- RbK3(SeO3)2 in P-3: DFT (r2SCAN) mean Bader basin volume V_Bader of Rb 26.7 Å³, mean Bader basin volume V_Bader of K 20.2 Å³, mean Bader basin volume V_Bader of Se 20.5 Å³, mean Bader basin volume V_Bader of O 18.5 Å³
- Cs2Li2NpS4 in No. 12: r2SCAN+rVV10 mean Bader basin volume V_Bader of Cs 36.0 Å³, mean Bader basin volume V_Bader of Li 3.5 Å³, mean Bader basin volume V_Bader of Np 19.3 Å³, mean Bader basin volume V_Bader of S 33.4 Å³
- SrGaAl in P4/nmm: DFT (r2SCAN) mean Bader basin volume V_Bader of Sr 22.0 Å³, mean Bader basin volume V_Bader of Ga 35.7 Å³, mean Bader basin volume V_Bader of Al 16.8 Å³
- ordered Ba1.5Sr0.5Ag in No. 12: DFT (r2SCAN) mean Bader basin volume V_Bader of Ba 48.7 Å³, mean Bader basin volume V_Bader of Sr 43.2 Å³, mean Bader basin volume V_Bader of Ag 43.2 Å³
- C6H4B2Cl6N2Se in No. 15: r2SCAN+rVV10 mean Bader basin volume V_Bader of C 10.5 Å³, mean Bader basin volume V_Bader of H 6.0 Å³, mean Bader basin volume V_Bader of B 2.2 Å³, mean Bader basin volume V_Bader of N 11.9 Å³, mean Bader basin volume V_Bader of Se 21.2 Å³, mean Bader basin volume V_Bader of Cl 30.9 Å³
- K3Cu8Se6 in C2/m: DFT (r2SCAN) mean Bader basin volume V_Bader of K 21.2 Å³, mean Bader basin volume V_Bader of Cu 13.3 Å³, mean Bader basin volume V_Bader of Se 29.1 Å³
- BaPd2SnSb in No. 129: DFT (r2SCAN) mean Bader basin volume V_Bader of Ba 25.9 Å³, mean Bader basin volume V_Bader of Pd 22.8 Å³, mean Bader basin volume V_Bader of Sn 24.1 Å³, mean Bader basin volume V_Bader of Sb 26.3 Å³
- LaSc5Rh4 in P4/mmm: DFT (r2SCAN) mean Bader basin volume V_Bader of La 34.5 Å³, mean Bader basin volume V_Bader of Sc 11.8 Å³, mean Bader basin volume V_Bader of Rh 24.8 Å³
- Mn6Cr9O20 in No. 8: r2SCAN+U mean Bader basin volume V_Bader of Mn 11.2 Å³, mean Bader basin volume V_Bader of Cr 7.7 Å³, mean Bader basin volume V_Bader of O 12.1 Å³
- Ag3Au in No. 59: DFT (r2SCAN) mean Bader basin volume V_Bader of Ag 16.5 Å³, mean Bader basin volume V_Bader of Au 20.0 Å³
- Au8Ge2Bi in No. 12: DFT (r2SCAN) mean Bader basin volume V_Bader of Au 21.0 Å³, mean Bader basin volume V_Bader of Ge 15.0 Å³, mean Bader basin volume V_Bader of Bi 23.7 Å³
- CrMnRuGe in No. 216: DFT (r2SCAN) mean Bader basin volume V_Bader of Cr 11.1 Å³, mean Bader basin volume V_Bader of Mn 10.9 Å³, mean Bader basin volume V_Bader of Ru 17.2 Å³, mean Bader basin volume V_Bader of Ge 14.7 Å³
- Mg3Ni2Ge2 in No. 57: DFT (r2SCAN) mean Bader basin volume V_Bader of Mg 6.4 Å³, mean Bader basin volume V_Bader of Ni 20.2 Å³, mean Bader basin volume V_Bader of Ge 26.7 Å³
- MgWNi6 in No. 123: DFT (r2SCAN) mean Bader basin volume V_Bader of Mg 4.8 Å³, mean Bader basin volume V_Bader of W 13.2 Å³, mean Bader basin volume V_Bader of Ni 12.5 Å³
- Mg7Bi in No. 225: DFT (r2SCAN) mean Bader basin volume V_Bader of Mg 17.8 Å³, mean Bader basin volume V_Bader of Bi 52.4 Å³
- NaTl3Se2 in C2/m: r2SCAN+rVV10 mean Bader basin volume V_Bader of Na 10.1 Å³, mean Bader basin volume V_Bader of Tl 34.4 Å³, mean Bader basin volume V_Bader of Se 36.9 Å³
- Na3Y(PO4)2 in C2/m: DFT (r2SCAN) mean Bader basin volume V_Bader of Na 8.5 Å³, mean Bader basin volume V_Bader of Y 12.5 Å³, mean Bader basin volume V_Bader of P 2.8 Å³, mean Bader basin volume V_Bader of O 16.3 Å³
- CuRe2(NH3)4O8 in No. 2: r2SCAN+U+rVV10 mean Bader basin volume V_Bader of Cu 10.2 Å³, mean Bader basin volume V_Bader of Re 11.6 Å³, mean Bader basin volume V_Bader of O 17.1 Å³, mean Bader basin volume V_Bader of N 14.9 Å³, mean Bader basin volume V_Bader of H 3.2 Å³
- Ba4FeGa2S6F4 in Pnma: DFT (r2SCAN) mean Bader basin volume V_Bader of Ba 24.6 Å³, mean Bader basin volume V_Bader of Fe 11.8 Å³, mean Bader basin volume V_Bader of Ga 12.0 Å³, mean Bader basin volume V_Bader of S 28.7 Å³, mean Bader basin volume V_Bader of F 15.0 Å³
- Mn2Fe3Ge in I41/amd: DFT (r2SCAN) mean Bader basin volume V_Bader of Mn 11.5 Å³, mean Bader basin volume V_Bader of Fe 12.0 Å³, mean Bader basin volume V_Bader of Ge 15.1 Å³
- AcScTeO6 in No. 149: DFT (r2SCAN) mean Bader basin volume V_Bader of Sc 8.4 Å³, mean Bader basin volume V_Bader of Ac 22.9 Å³, mean Bader basin volume V_Bader of Te 8.4 Å³, mean Bader basin volume V_Bader of O 15.5 Å³
- C10H14BrN3O2 in Cc: r2SCAN+rVV10 mean Bader basin volume V_Bader of C 9.9 Å³, mean Bader basin volume V_Bader of H 4.7 Å³, mean Bader basin volume V_Bader of O 20.0 Å³, mean Bader basin volume V_Bader of N 13.6 Å³, mean Bader basin volume V_Bader of Br 40.6 Å³
- Ti2Rh5Ge in No. 55: DFT (r2SCAN) mean Bader basin volume V_Bader of Ti 8.9 Å³, mean Bader basin volume V_Bader of Rh 16.2 Å³, mean Bader basin volume V_Bader of Ge 12.8 Å³
- ScZr3 in No. 59: DFT (r2SCAN) mean Bader basin volume V_Bader of Sc 13.7 Å³, mean Bader basin volume V_Bader of Zr 26.9 Å³